SnSb (space group P63/mmc) / PET-OMAD-S (machine-learned potential) / ΔE (vs. P-6m2 phase): -95.51 meV per atom
ordered Ga2.5Al2.5C3As (space group P3m1), under biaxial strain of -0.5% in the (0001) plane / GGA-PBEsol / ε⊥ (normal to the (0001) plane): 0.225 %